DFT results

the gas-phase dissociative ionization e⁻ + SiCl3(NEt2) → SiCl3⁺ + NEt2 + 2 e⁻
functional: B2GP-PLYP-D3(BJ)//ωB97X-D3(BJ)
remark: not checked against measurements
thermochemical threshold at 0 K: 12.01 eV

zincblende aluminium arsenide, point defect B_Al, neutral charge state
functional: r2SCAN + T-matrix and Boltzmann transport
remark: this method missed its lab check
k_L (300 K, defect conc. 1e17 cm⁻³): 100 W/m-K
κ_lat(300 K) at a defect concentration of 1×10¹⁸ cm⁻³: 99.1 W/m-K
κ_L at 300 K with 1 × 10¹⁹ defects/cm³: 89.4 W/m-K
κ_ph (T = 300 K, N_def = 1 × 10²⁰ cm⁻³): 57.1 W/m-K
k_L (300 K, defect conc. 1e21 cm⁻³): 25.7 W/m-K

gaseous B(CF3)3, name: tris(trifluoromethyl)borane
functional: ωB97X-D3(BJ)
Hirshfeld charge of the boron atom: 0.18 e
Hirshfeld charge on each trifluoromethyl ligand: -0.06 e

(Na, In)-codoped w-ZnO with Na on 4.17% and In on 4.17% of cation sites, zero stress, one Zn44Na2In2O48 special quasirandom structure (SQS), single-domain
functional: r2SCAN+rVV10
remark: not checked against measurements
elastic stiffness constant C11: 200 GPa
elastic stiffness constant C12: 127 GPa
elastic stiffness constant C13: 113 GPa
elastic stiffness constant C33: 199 GPa
elastic stiffness constant C44: 35 GPa

the reaction Ti(NH)I3* → Ti(NH)I2* + I* on N/Ti-terminated TiN(100)
functional: rev-vdW-DF2
remark: this method missed its lab check
intrinsic activation energy of the surface step, from the adsorbed reactant: 0.45 eV

HCO_ads → CH_ads + O_ads on silicon-terminated NiSi2(111)
functional: rev-vdW-DF2
remark: this method missed its lab check
intrinsic activation energy of the surface step, from the adsorbed reactant: 1.29 eV

amorphous mixed oxide of indium, gallium and zinc in the atomic proportions 3:1:1, In atom (neighbours O at 2.09, 2.09, 2.10, 2.16 and 2.21 Å; nearest metal Zn at 3.09 Å; 4.26 Å from the defect) at an O vacancy holding one H (charge 0; as H on metal; the missing O was bonded to 2 In, 1 Ga and 1 Zn; nearest metals In at 2.0 Å, In at 2.1 Å, In at 2.5 Å, Zn at 2.6 Å and Ga at 3.2 Å)
functional: r2SCAN
remark: not checked against measurements; a learned potential made the glass; this method's Ga and In couplings were 30 to 70% too small in two measured radicals; the isotropic part lacks core polarization; this form is never the stable one in HSE06
Fermi contact term for ¹¹⁵In: 42.5 MHz
¹¹⁵In hyperfine coupling tensor principal component (smallest in magnitude): 40.9 MHz
principal value of A(¹¹⁵In) with the second-largest magnitude: 41.2 MHz
largest-magnitude principal value of the ¹¹⁵In hyperfine tensor: 45.4 MHz

wurtzite GaN with Sc on 16.7% of the cation sites, with the dopants filling whole columns along c, stress-free, Ga40Sc8N48 cell, uniform polarization reversal through the layered hexagonal structure
functional: PBEsol
half of the polarisation reversal 2P_s along the c-axis: 125.4 μC/cm²

metallic silver (Fm-3m), free-standing [110] NW (diameter 1.32 nm), 23 atoms per unit cell, T = 300 K, transport along the wire axis
functional: PBEsol on rescaled r2SCAN geometries
remark: not checked against measurements
ballistic conductance: 16.1 G₀
G_ballistic/A: 0.932 ×10¹⁵ S/m²
ballistic conductance per unit area relative to bulk: 1.01
conductivity normalised by its bulk value at the same constant τ: 0.886

4H-carborundum, C_i-H_i pair, 4H polytype, charge +1, Cs symmetry, local vibrational mode: the 3rd highest of 6, a bend or wag of H across its bond to C
functional: HSE06 at r2SCAN's lattice
harmonic wavenumber ν̃: 1456 cm^-1

β-Si3N4 (0001) with surface densities of 6.0 nm⁻² for NH2 and 6.0 nm⁻² for NH, Al atom (bonded to 3 C, and to N of the surface) of intact adsorbed AlMe3, adsorption density 0.67 nm⁻²
functional: r2SCAN ΔSCF on r2SCAN+rVV10 geometries
remark: not checked against measurements
aluminum 2p3/2 core-electron binding energy shift (ΔCEBE) from Al bonded to 3 C in an isolated Al(CH₃)₃ molecule: -3.33 eV
initial-state part of the Al 2p3/2 shift (relative to Al bonded to 3 C in gaseous AlMe3): -2.07 eV
final-state (screening) part of the Al 2p3/2 shift (relative to Al bonded to 3 C in gaseous AlMe3): -1.26 eV

gas-phase electron-impact dissociative ionization AlCl2Br + e⁻ → Br⁺ + AlCl2 + 2e⁻
functional: PBE0-D3(BJ)//ωB97X-D3(BJ)
remark: not checked against measurements
thermochemical threshold at 0 K: 15.89 eV

Ir(111) with one Ir atom 2.2 Å below the surface replaced by Mn
functional: rev-vdW-DF2
perpendicular height of manganese measured from the outermost atoms of the clean surface: -2.17 Å
off-site displacement of Mn: 0.01 Å
closest manganese–iridium contact distance: 2.64 Å
partial charge on Mn from Bader analysis: 0.84 e
change in the slab's magnetic moment: 2.2 μB
maximum host-atom displacement: 0.05 Å

α-beryllium monoxide, point defect H_O, q = -1, H relaxed off-site to a vacancy–interstitial-like geometry, no electron–phonon scattering, defect density 1e20 cm⁻³
functional: HSE06 (partly with r2SCAN force constants) + T-matrix and Boltzmann transport
remark: the same calculation in r2SCAN missed its lab check on dopants that give free carriers; the defect's scattering is probably a little low
average phonon-defect scattering rate at 3 THz: 1.9 ns⁻¹
average phonon-defect scattering rate at 4 THz: 7.3 ns⁻¹
average phonon-defect scattering rate at 6 THz: 62 ns⁻¹
average phonon-defect scattering rate at 8 THz: 110 ns⁻¹
average phonon-defect scattering rate at 12 THz: 140 ns⁻¹
average phonon-defect scattering rate at 16 THz: 160 ns⁻¹

an isolated pair of neutral Y and Os atoms, lowest electronic state found, classical scattering by the repulsive part of the potential, by centre-of-mass energy
functional: scalar-relativistic ωB97M-V
remark: not checked against measurements
transport cross section at 100 eV: 4.78 Å²
transport cross section at 300 eV: 3.24 Å²
transport cross section at 1000 eV: 1.90 Å²
transport cross section at 3000 eV: 1.06 Å²

wurtzite AlN with 41.7% Sc on the cation sublattice, zero stress, one Al28Sc20N48 special quasirandom structure (SQS), single-domain
functional: r2SCAN+rVV10
remark: functionals disagree widely
clamped-ion piezoelectric coefficient e33: -0.50 C/m²
internal-strain part of the piezoelectric stress constant e33: 3.38 C/m²

(100) surface of Si0.5Ge0.5 in the 2×1 reconstruction with one Cl at each end of every dimer, etch step (*GeCl)(*Si)2SiCl + HCl(g) → (*Si)2SiCl2 + *GeHCl (HCl breaking the Si-Ge dimer bond), initial d(Si–Cl) = 2.05 Å, d(Si–Si) = 2.34 and 2.36 Å, d(Si–Ge) = 2.47 Å at the reacting Si, 2.47 Å bond cleaved, 1.22 nm² supercell
functional: rev-vdW-DF2//r2SCAN+rVV10
remark: r2SCAN+rVV10 missed its lab check on barriers; one random arrangement of the alloy
ΔE‡ relative to the adsorbed reactants: 1.54 eV
transition state energy E_TS referenced to the free reactants: 1.38 eV
reverse barrier: 1.46 eV
overall energy barrier (largest rise from any state to a later one): 1.54 eV

YPdZn (Pnma), r2SCAN structure, axes b < a < c
functional: r2SCAN + Boltzmann transport with a constant mean free path
remark: not checked against measurements
three-axis average of the transverse orbital MR at a field-mean free path product of 100 T nm: 2.0 %
three-axis average of the transverse orbital MR at a field-mean free path product of 1000 T nm: 49 %
longitudinal orbital MR (three-axis average, field × mean free path = 100 T nm): 0.96 %
longitudinal orbital MR (three-axis average, field × mean free path = 1000 T nm): 18 %

(Mg, Mo) co-doped layered hexagonal AlN with 12.5% Mg and 4.17% Mo on the cation sites, layers held flat, 0 GPa, Al40Mg6Mo2N48 quasirandom supercell, single configuration
functional: r2SCAN+rVV10
remark: not checked against measurements
lattice constant a: 3.327 Å
unit-cell parameter c: 4.199 Å

dissociation of adsorbed Ru(OH) into adsorbed RuO and H on Ru(0001)
functional: rev-vdW-DF2
TS O···H distance (bond cleavage): 1.39 Å
imaginary frequency of the transition state (magnitude, rigid slab): 1359 cm^-1
net charge on the adsorbate at the saddle point (Bader partitioning): -0.37 e
ΔE_ZPE‡ for the forward reaction: -0.17 eV

substrate-free Hf0.5Zr0.5O2 film with a thickness of 8 cation layers, cut parallel to the (001) plane of the polar Pca21 crystal, P ∥ c, alt. Hf/Zr planes, 1×2 cell, 1 O²⁻ per 53 Å² relocated from (−) face to (+) face
functional: r2SCAN+rVV10
remark: not checked against measurements
cation sublattice layer spacing L1–L2 (L1 at the positive face of the polarization P): 2.562 Å
cation sublattice layer spacing L2–L3 (L1 at the positive face of the polarization P): 2.497 Å
cation sublattice layer spacing L3–L4 (L1 at the positive face of the polarization P): 2.502 Å
cation sublattice layer spacing L4–L5 (L1 at the positive face of the polarization P): 2.526 Å
cation sublattice layer spacing L5–L6 (L1 at the positive face of the polarization P): 2.524 Å
cation sublattice layer spacing L6–L7 (L1 at the positive face of the polarization P): 2.543 Å

non-crystalline In2O3, O atom (bonded to 3 In at 2.02 to 2.05 Å), quenched structure 2, no defects
functional: HSE06 on r2SCAN geometries
remark: such values missed their lab check; a learned potential made the glass
¹⁷O QCC (C_Q): 5.77 MHz

interstitial hydrogen near the interface between amorphous HfO2 and the underlying amorphous InGa3Zn2O8, d = 6.0 Å from interface 2 into a-HfO2, bonding: 1 O (q = +1), 2 Hf (q = -1)
functional: r2SCAN
remark: one site in one model; not converged with the cell's size; the same calculation in HSE06 missed its lab check
defect effective U parameter centered on charge state 0: -3.56 eV

Al3Pt2 (P-3m1), off-stoichiometric, +0.2 at.% Al
functional: r2SCAN + dilute-defect thermodynamics
remark: this method missed its lab check on diffusion in compounds; a lower path may exist
effective activation energy for diffusion in the basal plane via the Al antisite-vacancy pair at 300 °C (formation + migration): 2.79 eV
Q_eff for basal-plane diffusion via divacancies at 300 °C, E_f + E_m: 4.20 eV